Calculated properties

| Crystal | Symmetry | System | Functional | Remark | Result |
|---|---|---|---|---|---|
| TiMoP2 (titanium molybdenum phosphide) | P63/mmc | - | PET-OMat-S (machine-learned potential) | - | single-crystal elastic constant C44 170.8 GPa; polycrystalline Poisson's ratio ν (Hill average) 0.224; longitudinal wave speed c_L in a polycrystal 7.380 km/s; shear sound speed (polycrystalline) 4.402 km/s; Debye temperature from elastic constants 591.2 K |
| Hf-Au-Ga compound HfAuGa | P-62m | - | MACE-MPA-0 (machine-learned potential) | - | single-crystal elastic constant C44 64.12 GPa; polycrystalline Poisson's ratio ν (Hill average) 0.353; longitudinal wave speed c_L in a polycrystal 3.848 km/s; shear sound speed (polycrystalline) 1.835 km/s; Debye temperature from elastic constants 233.5 K |
| Zr2C (dizirconium carbide) | P-3m1 | - | PET-MAD-S 1.6 (machine-learned potential) | - | single-crystal elastic constant C44 41.81 GPa; polycrystalline Poisson's ratio ν (Hill average) 0.239 |
| Pd-Cu-In compound Pd5CuIn4 | P4/mmm | - | PET-OMat-S (machine-learned potential) | - | single-crystal elastic constant C44 48.58 GPa; polycrystalline Poisson's ratio ν (Hill average) 0.387 |
| MgTiF6 (magnesium hexafluorotitanate) | R-3 | - | HISS | doubtful: the cell may not be fully relaxed | single-crystal elastic constant C44 56.86 GPa |
| NiV2MoO6 | R3 | - | MACE-MPA-0 (machine-learned potential) | not the ground state; doubtful: it relaxed to a cell whose proportions differ from the given one's by over 8% | single-crystal elastic constant C44 63.21 GPa; polycrystalline Poisson's ratio ν (Hill average) 0.358; longitudinal wave speed c_L in a polycrystal 6.660 km/s; shear sound speed (polycrystalline) 3.133 km/s; Debye temperature from elastic constants 472.0 K |
| ReFeAl | I4mm | - | SevenNet-l3i5 (machine-learned potential) | doubtful: it relaxed to a cell whose proportions differ from the given one's by over 8% | single-crystal elastic constant C44 92.58 GPa; polycrystalline Poisson's ratio ν (Hill average) 0.326; longitudinal wave speed c_L in a polycrystal 4.354 km/s; shear sound speed (polycrystalline) 2.212 km/s; Debye temperature from elastic constants 315.5 K |
| LiCd2GaS4 | I-42m | - | MACE-MPA-0+D3(BJ) (machine-learned potential) | - | single-crystal elastic constant C44 28.48 GPa; polycrystalline Poisson's ratio ν (Hill average) 0.338; longitudinal wave speed c_L in a polycrystal 4.355 km/s; shear sound speed (polycrystalline) 2.153 km/s; Debye temperature from elastic constants 255.4 K |
| Mg4ZrScFe2Rh8 | I4/mmm | - | PET-OMat-S (machine-learned potential) | - | single-crystal elastic constant C44 75.69 GPa; polycrystalline Poisson's ratio ν (Hill average) 0.302; longitudinal wave speed c_L in a polycrystal 5.392 km/s; shear sound speed (polycrystalline) 2.874 km/s; Debye temperature from elastic constants 386.4 K |
| Zr2VAu | P4/mmm | - | MACE-MPA-0 (machine-learned potential) | - | single-crystal elastic constant C44 38.96 GPa; polycrystalline Poisson's ratio ν (Hill average) 0.351; longitudinal wave speed c_L in a polycrystal 3.805 km/s; shear sound speed (polycrystalline) 1.821 km/s; Debye temperature from elastic constants 227.7 K |
| ZrTiSi2Se2 | P4mm | - | PBEsol | - | single-crystal elastic constant C44 91.30 GPa; polycrystalline Poisson's ratio ν (Hill average) 0.217; longitudinal wave speed c_L in a polycrystal 6.332 km/s; shear sound speed (polycrystalline) 3.808 km/s; Debye temperature from elastic constants 488.8 K |
| B2 MgLa | Pm-3m | - | PBEsol | - | single-crystal elastic constant C44 38.69 GPa; polycrystalline Poisson's ratio ν (Hill average) 0.261 |
| Y3P2 (yttrium phosphide) | R-3m | - | MACE-MPA-0 (machine-learned potential) | - | single-crystal elastic constant C44 21.34 GPa; polycrystalline Poisson's ratio ν (Hill average) 0.308; longitudinal wave speed c_L in a polycrystal 5.084 km/s; shear sound speed (polycrystalline) 2.678 km/s; Debye temperature from elastic constants 300.5 K |
| Ba3ZnAs2O | P4/mmm | - | PBEsol | - | single-crystal elastic constant C44 -0.88 GPa |
| Ga6P2AsSb3 | P3m1 | on the lattice of Al6P2AsSb3 | r²SCAN | - | single-crystal elastic constant C44 32.43 GPa; polycrystalline Poisson's ratio ν (Hill average) 0.228; longitudinal wave speed c_L in a polycrystal 4.724 km/s; shear sound speed (polycrystalline) 2.803 km/s; Debye temperature from elastic constants 315.2 K |
| Hf5Se4 | I4/m | - | PET-OMat-S (machine-learned potential) | - | single-crystal elastic constant C44 54.71 GPa; polycrystalline Poisson's ratio ν (Hill average) 0.275; longitudinal wave speed c_L in a polycrystal 3.806 km/s; shear sound speed (polycrystalline) 2.120 km/s; Debye temperature from elastic constants 253.5 K |